[PBE0-D3(BJ)//ωB97X-D3(BJ)] gas-phase dissociative electron attachment e⁻ + HfCp(OH)3 → Hf(OH)3 + Cp⁻ (remark: not checked against measurements): E_th (thermochemical, 0 K) = 2.29 eV
[PBE0-D3(BJ)//ωB97X-D3(BJ)] gas-phase ion-pair formation e⁻ + AuMe(C2H4) → AuMe⁻ + C2H4⁺ + e⁻ (remark: not checked against measurements): E_th (thermochemical, 0 K) = 10.85 eV
[r2SCAN-D4//ωB97X-D3(BJ)] the gas-phase dissociative electron attachment e⁻ + SiCl2(NMe3) → SiCl2⁻ + NMe3 (remark: not checked against measurements): E_th (thermochemical, 0 K) = -0.16 eV
[B2GP-PLYP-D3(BJ)//ωB97X-D3(BJ)] gas-phase dissociative electron attachment e⁻ + nBu → CH3CH2CH2CH⁻ + H, parent molecule: butyl radical (remark: not checked against measurements): E_th (thermochemical, 0 K) = 4.05 eV
[r2SCAN-D4//ωB97X-D3(BJ)] gas-phase electron-impact dissociative ionization RuO2Cl2 + e⁻ → O⁺ + RuOCl2 + 2e⁻ (remark: not checked against measurements; a ground state's spin is unsure): E_th (thermochemical, 0 K) = 17.93 eV
[PBE0-D3(BJ)//ωB97X-D3(BJ)] dissociative ionization of gas-phase ZrCl2(NH2)2 by electron impact to give ZrCl(NH2)2⁺ + Cl + 2e⁻ (remark: not checked against measurements): E_th (thermochemical, 0 K) = 11.45 eV
[ωB97M-V//ωB97X-D3(BJ)] the gas-phase dissociative ionization e⁻ + Si(nBu)F2 → SiF2⁺ + nBu + 2 e⁻ (remark: not checked against measurements): E_th (thermochemical, 0 K) = 12.28 eV
[ωB97M-V//ωB97X-D3(BJ)] gas-phase dissociative electron attachment e⁻ + SiEt3 → SiEt2 + C2H5⁻ (remark: not checked against measurements): E_th (thermochemical, 0 K) = 2.64 eV
[CCSD(T)//ωB97X-D3(BJ)] the gas-phase dissociative electron attachment e⁻ + MoCl2(CO) → MoCl(CO)⁻ + Cl (remark: not checked against measurements; a ground state's spin is unsure): E_th (thermochemical, 0 K) = 2.01 eV
[ωB97M-V//ωB97X-D3(BJ)] the gas-phase dissociative electron attachment e⁻ + BI2 → BI + I⁻ (remark: not checked against measurements): E_th (thermochemical, 0 K) = -0.94 eV
[PBE0-D3(BJ)//ωB97X-D3(BJ)] dissociative attachment of an electron to an isolated Ru(C3H5) molecule to give the allyl anion and atomic ruthenium (remark: not checked against measurements; an atom's spin-orbit lowering may be too small): E_th (thermochemical, 0 K) = 2.20 eV
[r2SCAN-D4//ωB97X-D3(BJ)] reaction NiClBr(g) + e⁻ → NiBr⁻(g) + Cl(g) (remark: not checked against measurements; a ground state's spin is unsure): E_th (thermochemical, 0 K) = 2.57 eV
[B2GP-PLYP-D3(BJ)//ωB97X-D3(BJ)] the gas-phase dissociative electron attachment e⁻ + CrO2Br2 → CrO2Br⁻ + Br (remark: not checked against measurements; the double hybrid and the other functionals disagree): E_th (thermochemical, 0 K) = 0.82 eV
[B2GP-PLYP-D3(BJ)//ωB97X-D3(BJ)] the gas-phase dissociative ionization e⁻ + HfH(NMe2) → Hf(NMe2) + H⁺ + 2 e⁻ (remark: not checked against measurements; the spin-orbit correction may lower a closed shell slightly too much): E_th (thermochemical, 0 K) = 16.42 eV
[ωB97M-V//ωB97X-D3(BJ)] gas-phase dissociative ionization e⁻ + Rh(hfac)(CO)2 → Rh(CO)2 + hfac⁺ (rearranged) + 2 e⁻, hfac: hexafluoroacetylacetonato (remark: not checked against measurements): E_th (thermochemical, 0 K) = 14.37 eV
[CCSD(T)//ωB97X-D3(BJ)] gas-phase dissociative electron attachment e⁻ + B(allyl)Me2 → B(allyl)Me⁻ + CH3 (remark: not checked against measurements): E_th (thermochemical, 0 K) = 2.54 eV
[B2GP-PLYP-D3(BJ)//ωB97X-D3(BJ)] gas-phase ion-pair dissociation e⁻ + IrCl3(NH2) → IrCl2(NH2)⁺ + Cl⁻ + e⁻ (remark: not checked against measurements; spin-contaminated): E_th (thermochemical, 0 K) = 7.21 eV
[r2SCAN-D4//ωB97X-D3(BJ)] the gas-phase dissociative ionization e⁻ + hmds → (CH3)2SiNSi(CH3)3⁺ + CH3 + 2 e⁻, parent molecule: bis(trimethylsilyl)aminyl radical (remark: not checked against measurements): E_th (thermochemical, 0 K) = 9.09 eV
[B2GP-PLYP-D3(BJ)//ωB97X-D3(BJ)] gas-phase dissociative ionization e⁻ + Zr(NH2)(NMe2) → Zr(NH2)⁺ + NMe2 + 2 e⁻ (remark: not checked against measurements; a ground state's spin is unsure): E_th (thermochemical, 0 K) = 9.87 eV
[ωB97M-V//ωB97X-D3(BJ)] dissociative ionization of gas-phase BBrI by electron impact to give BI⁺ + Br + 2e⁻ (remark: not checked against measurements): E_th (thermochemical, 0 K) = 12.09 eV
[ωB97M-V//ωB97X-D3(BJ)] gas-phase dissociative electron attachment e⁻ + Cu(NMe2)2 → Cu(NMe2)⁻ + NMe2 (remark: not checked against measurements): E_th (thermochemical, 0 K) = 1.65 eV
[CCSD(T)//ωB97X-D3(BJ)] gas-phase dissociative electron attachment e⁻ + Mo(NtBu)H2 → Mo(NtBu)H⁻ + H (remark: not checked against measurements; some of this molecule's thresholds have a large triples correction; a ground state's spin is unsure): E_th (thermochemical, 0 K) = 1.88 eV
[r2SCAN-D4//ωB97X-D3(BJ)] gas-phase dissociative electron attachment e⁻ + CrO2H(OiPr) → CrO2H + OiPr⁻ (remark: not checked against measurements; the double hybrid and the other functionals disagree): E_th (thermochemical, 0 K) = 2.27 eV
[B2GP-PLYP-D3(BJ)//ωB97X-D3(BJ)] gas-phase dissociative ionization e⁻ + SiF3(NEt2) → SiF3 + NEt2⁺ (rearranged) + 2 e⁻ (remark: not checked against measurements): E_th (thermochemical, 0 K) = 9.56 eV